With r2SCAN+rVV10, we obtain for the etch step (*O)SiF3 + HF(g) + HF(g) → *OH + HF(g) + SiF4(g) (HF breaking the last Si-O back bond, with a second HF as the proton's relay; once the site has reacted with 2 HF) on α-cristobalite SiO$_{2}$(101) with 4.9 × 10¹⁴ NH$_{2}$ cm⁻² (simulation cell of 1.63 nm²) (remark: the surface is metastable, as it has a lower form) a length of the new O-H bond in the product of 0.96 Å.
Calculations on interstitial O near the SiO$_{2}$/4H-SiC interfaces on both polar faces (0.4 Å into the amorphous SiO2 from interface 2, the C face, (000-1), of 4H-SiC against SiO2, bonded to 1 C + 1 Si at charge +1, bonded to 3 Si at charge -2) with DFT-HSE06 (remark: one site in one model; a metastable level; this method missed its lab check; includes rebonding) yield a vertical level above valence band of 4H-SiC (charge -1 to -2) of 3.74 eV, a relaxation energy after the vertical transition (charge -1 to -2) of 1.01 eV, a vertical level above valence band of 4H-SiC (charge -2 to -1) of 0.58 eV, a relaxation energy after the vertical transition (charge -2 to -1) of 2.16 eV and a mass-weighted displacement ΔQ between the charge states (-1/-2) of 6.4 amu^½ Å.
Calculations on germanium telluride [R3m] (polar rhombohedral structure, in compression along [10-10], other stresses relaxed) with DFT-r2SCAN (remark: past the first instability in r2SCAN) yield a true compressive stress (at 24% compressive strain) of 6.63 GPa.
Calculations on the splitting of adsorbed SiBrI$_{3}$ into adsorbed SiI$_{3}$ and one bromine adatom on the silicon-terminated (210) face of HfSi (axis lengths b < c < a) with harmonic transition-state theory on rev-vdW-DF2 (remark: this method missed its lab check on barriers; an adsorbate has partly split; it probably has a faster way to split; a reactant or product has no intact minimum) yield a log10 of the backward rate constant in s⁻¹ (300 °C, per site at unit coverages) of 7.6.
With ωB97M-V/SMD//B3LYP-D4, we obtain for the Si(CH$_{3}$)(OH)$_{2}$-OSiH$_{3}$ cluster (model of a low-k organosilicate) at the second transition state of its aqueous Si-O bond cleavage by H$_{3}$PO$_{4}$ (2 further explicit waters, etchant at 1 mol/L, associative path; at this point: Si-O breaks and 3 H transfers) a Si-O Wiberg bond order (bond to the leaving group) of 0.40, an intrinsic atomic orbital charge on the central Si of 1.78 e and an intrinsic atomic orbital charge on the leaving O of -0.89 e.
Calculations on an O atom (bonded to 1 Ga and 3 Zn; 3.71 Å from the defect) at interstitial H (charge -1; as a hydroxyl; nearest metals Ga at 2.4 Å, Zn at 2.4 Å, Zn at 2.5 Å, Zn at 2.6 Å and Zn at 2.7 Å) in amorphous GaZnO_x (Ga/Zn = 1/2) with LAK on r2SCAN geometries (remark: such values missed their lab check; a learned potential made the glass; metals trap two of the electrons, and in HSE06 such forms are almost never as stable as charge +1) yield a quadrupole coupling C_Q of ¹⁷O of -1.65 MHz.
With DD-RSH-CAM, we obtain for a K dopant on a B site ($\mathrm{K_{B}}$) in zinc-blende boron nitride (remark: not converged with the cell's size) a zero phonon line (electron capture at charge -1) of 2.89 eV, a relaxation energy (electron capture at charge -1) of 0.89 eV, a mean phonon energy (electron capture at charge -1) of 111 meV, a lower bound on the Huang Rhys factor (electron capture at charge -1) of 8.1, a classical barrier to nonradiative capture (electron capture at charge -1) of 1.11 eV and an emission peak if radiative (electron capture at charge -1) of 2.00 eV.
With PBE0-D3(BJ)/SMD//B3LYP-D4, we obtain for Si-Si back-bond oxidation of edge Si(OH)F-Si on an H-saturated Si10 cluster mimicking a (100) silicon face, by H$_{2}$O$_{2}$ and HF in water (cluster + 3 explicit waters, 1 mol dm⁻³ etchant as a preassociated complex, competing non-lowest path, multistep oxidation) (remark: this method missed its lab check) a Gibbs energy barrier at 25 °C (largest rise from the reactants or any minimum reached first) of 58.9 kJ/mol.